Computed values

compound & symmetry & case & method & remark & result \\
\hline
Mo$_2$IrCo & P3m1, No. 156 & - & DFT (r2SCAN) & - & mean Fermi velocity 3.989 10⁵ m/s; spin polarisation near the Fermi level -14.89 %; largest spin moment on one atom 1.631 μB \\
L11 NiCu & R-3m & at 4.5 GPa & r2SCAN+rVV10 & - & mean Fermi velocity 3.811 10⁵ m/s \\
Zr$_2$SiGe & Pmmm, No. 47 & - & DFT (PBE) & doubtful & mean Fermi velocity 3.826 10⁵ m/s \\
In2CO & P4/mmm & - & DFT (PBEsol) & - & mean Fermi velocity 7.986 10⁵ m/s \\
beta1-SiNi$_3$ & - & - & DFT (PBEsol) & - & mean Fermi velocity 1.677 10⁵ m/s; Drude plasma energy (mean over directions) 1.828 eV; resistivity times mean free path, ρλ (mean over directions) 24.66 10⁻¹⁶ Ω m² \\
Pd$_2$GeSi & P4mm, No. 99 & - & DFT (PBEsol) & - & mean Fermi velocity 7.401 10⁵ m/s \\
PtCoOSe & R3m, No. 160 & +2.25% strain applied along the [1$\bar{1}$00] axis & DFT (PBE) & - & mean Fermi velocity 3.109 10⁵ m/s; energy relative to the unstrained cell 2.233 meV/atom; uniaxial stress, positive in tension 2.397 GPa \\
NaRhO$_2$ & R$\bar{3}$m, No. 166 & - & DFT (PBEsol) & - & mean Fermi velocity 1.522 10⁵ m/s \\
Ag3Zn & Pm-3m & - & DFT (PBEsol) & - & mean Fermi velocity 11.79 10⁵ m/s; shear modulus (Hill average) 33.86 GPa; Young's modulus (Hill average) 92.60 GPa; elastic constant C11 139.2 GPa; elastic constant C12 104.9 GPa; elastic constant C44 53.18 GPa \\
β-ZrPt & - & - & DFT (PBE) & doubtful & mean Fermi velocity 5.539 10⁵ m/s \\
TiNbN$_2$ & P4/mmm, No. 123 & - & DFT (LDA) & doubtful & mean Fermi velocity 7.770 10⁵ m/s \\
CdGeN$_2$ & P$\bar{6}$m2, No. 187 & - & r2SCAN+rVV10 & doubtful & mean Fermi velocity 3.233 10⁵ m/s \\
Pt2NBr & P-4m2 & on the lattice of Pt2NI & SCAN & - & mean Fermi velocity 2.210 10⁵ m/s \\
Sc$_2$TeSe & R$\bar{3}$m, No. 166 & in the unit cell of Bi$_2$TeSe & optB88-vdW & doubtful & mean Fermi velocity 1.977 10⁵ m/s \\
PdAgCuIn & P3m1, No. 156 & - & DFT (PBEsol) & doubtful & mean Fermi velocity 7.455 10⁵ m/s \\
CdTe & P6$_3$/mmc, No. 194 & - & PBE+D3(BJ) & - & mean Fermi velocity 4.584 10⁵ m/s \\
CoNiPBr & P3m1 & - & DFT (PBE) & - & mean Fermi velocity 3.043 10⁵ m/s; largest spin moment on one atom 1.853 μB \\
Al$_2$PSb & R$\bar{3}$m, No. 166 & - & DFT (LDA) & doubtful & mean Fermi velocity 10.38 10⁵ m/s \\
NbAlN$_2$ & P$\bar{3}$m1, No. 164 & (0001) biaxial strain, ε = -1.2% & DFT (PBEsol) & doubtful & mean Fermi velocity 4.466 10⁵ m/s \\
CuAlO$_2$ & P3m1, No. 156 & - & PBE+D3(BJ) & - & mean Fermi velocity 1.105 10⁵ m/s \\
TaVC$_2$ & P$\bar{6}$m2, No. 187 & +2% uniaxial deformation along [0001], cell otherwise fixed & DFT (PBE) & doubtful & mean Fermi velocity 3.264 10⁵ m/s \\
simple cubic Bi & - & - & DFT (PBE) & doubtful & mean Fermi velocity 15.87 10⁵ m/s \\
ZrN & P63/mmc & - & DFT (r2SCAN) & doubtful & mean Fermi velocity 5.915 10⁵ m/s \\
CoNiSnSi & P4mm & -1% biaxial strain in the (001) plane & DFT (r2SCAN) & - & mean Fermi velocity 3.603 10⁵ m/s; energy relative to the unstrained cell 1.689 meV/atom; mean in-plane stress, positive in tension -1.605 GPa \\
PdSTe & P3m1, No. 156 & - & LDA (VWN) & doubtful & mean Fermi velocity 5.230 10⁵ m/s \\
ZrTiN$_2$ & P$\bar{6}$m2, No. 187 & - & revPBE & doubtful & mean Fermi velocity 4.249 10⁵ m/s \\
PtMn$_3$ & Pm$\bar{3}$m, No. 221 & - & DFT (PBE) & not the ground state; doubtful & mean Fermi velocity 3.622 10⁵ m/s \\
MgZnSe$_2$ & P4/mmm, No. 123 & applied [110]–[001] shear of +4.5% & DFT (LDA) & - & mean Fermi velocity 3.430 10⁵ m/s \\
ZrTiGe$_2$ & R$\bar{3}$m, No. 166 & +0.8% strain applied along the [0001] axis & DFT (PBE) & doubtful & mean Fermi velocity 3.688 10⁵ m/s \\
Co$_2$AgCu & P$\bar{6}$m2, No. 187 & - & DFT (PBE) & - & mean Fermi velocity 3.214 10⁵ m/s; spin polarisation near the Fermi level -68.38 %; largest spin moment on one atom 1.745 μB; Drude plasma energy (mean over directions) 6.374 eV; Drude plasma energy (in the basal plane) 6.731 eV; Drude plasma energy (along c) 5.593 eV \\
BiSi$_3$ & Im$\bar{3}$m, No. 229 & - & DFT (PBEsol) & doubtful & mean Fermi velocity 8.960 10⁵ m/s \\
PtCdSeTe & P4/mmm & on the lattice of PtGeSeTe & r2SCAN+SOC & doubtful & mean Fermi velocity 9.600 10⁵ m/s \\